Computed values

| Crystal | Symmetry | Case | Method | Remark | Result |
|---|---|---|---|---|---|
| NbCu3BaO5 | P-1, #2 | - | HSE06 | - | calculated least direct gap 2.05 eV; density 5.81 g/cm³ |
| Sn4Sc3B | P2221, #17 | - | r2SCAN | - | volume 21.1 Å³/atom |
| ScRuMoO6 | P-421m | - | r2SCAN | - | volume 11.2 Å³/atom |
| InCoBaO4 | P21, #4 | - | r²SCAN+U | - | volume 13.3 Å³/atom |
| Mn5C2 | C2/c, #15 | - | r2SCAN | - | shear modulus 80 GPa; Young's modulus 201 GPa |
| W3Nb3Ca2O18 | P-3m1, #164 | - | r2SCAN | the magnetic order is undecided | net magnetic moment 0.03 μB/atom |
| Ga2OC2N4 | P42/mnm, #136 | - | r²SCAN+rVV10 | - | net magnetic moment 0.00 μB/atom |
| Ru2TiP3 | Pmn21, #31 | spin-paired calculation | r²SCAN+rVV10 | - | volume 14.2 Å³/atom |
| Ni3(PO4)2 | R-3m | - | r²SCANh | - | largest atomic moment 1.71 μB; magnetisation 0.00 T; lead of parallel spins over the best other order -6 meV per magnetic atom |
| SnOHBr | P21/m, #11 | - | r²SCAN+rVV10 | - | volume 19.9 Å³/atom |
| Ru2SnSe4 | Pc, #7 | - | r²SCAN+rVV10 | - | density 7.82 g/cm³; energy above competing phases 81 meV/atom; cohesive energy 4.37 eV/atom; states at Fermi level 0.10 per eV per atom |
| Al2Na26P6Te7 | P-3, #147 | - | SCAN | - | formation energy -0.78 eV/atom |
| AlYAs2 | P3m1, #156 | - | r²SCAN+rVV10 | - | formation energy -0.95 eV/atom |
| ZnBaGe(10-12) slab | P63/mmc, #194 | - | r2SCAN | - | surface energy 0.70 J/m2 |
| Ti2BaSb2 | I4/mmm, #139 | - | r2SCAN | - | formation energy -0.79 eV/atom |
| BiNb6Sb(001) slab | Fmmm, #69 | - | r2SCAN | - | work function 3.54 eV |